Simulation summary

ZrSc₂CaO₆ in R32, no. 155 by SevenNet-l3i5 (machine-learned potential) (remark: without LO-TO splitting) => highest-frequency Γ mode without LO–TO splitting 685 cm⁻¹
Co2SiGe in P4/mmm, +1% uniaxial strain along [110] by LDA => mean density of states in a window of roughly ±0.2 eV centred on EF 0.925 states/eV per atom, Fermi-surface average of vF 2.880 10⁵ m/s, spin polarization near the Fermi level -37.69 %, max. atomic spin moment ms 0.388 μB, strain energy per atom -0.514 meV per atom, uniaxial tensile stress (negative in compression) -1.239 GPa
AlBNP in P3m1, no. 156 by PBE (remark: without LO-TO splitting) => highest-frequency Γ mode without LO–TO splitting 827 cm⁻¹
MoHf₂CN₂ in P3m1, no. 156, (0001) plane strained biaxially by -0.5% by PET-OMat-S (machine-learned potential) => strain energy per atom 0.806 meV per atom, average of the two in-plane principal stresses (tension taken as positive) -2.250 GPa
Mg3Ag13 in P4mm, -2% biaxial strain in the (001) plane by PBEsol => average volume per atom 16.6 Å³/atom
4H-SiC, (0001) plane strained biaxially by -2.4% by PET-OMAD-S+D3(BJ) (machine-learned potential) => lowest q = 0 optical phonon frequency ν_opt (minus sign if imaginary) 189.7 cm⁻¹
HfSiC₂ in P3m1, no. 156 by r2SCAN => enthalpy of formation -0.22 eV atom⁻¹
NiZr₂ in I4/mcm, no. 140 by PBEsol (remark: doubtful) => intraband plasma frequency ωp (E ∥ c) 3.218 eV
HfWO5 in Pm, +2% biaxial strain in the (001) plane, other dimensions held by PBE => computed Eg 0.58 eV
Ca3AsI3 in Pm-3m by PBEsol => bulk modulus 33 GPa
Zr₃CN in R3̄, no. 148 by PBE (remark: doubtful: it includes the strain energy of another functional's geometry) => enthalpy of formation -1.08 eV atom⁻¹
TiWO₄ in Cmmm, no. 65 by PBEsol => lowest q = 0 optical phonon frequency ν_opt (minus sign if imaginary) 141.0 cm⁻¹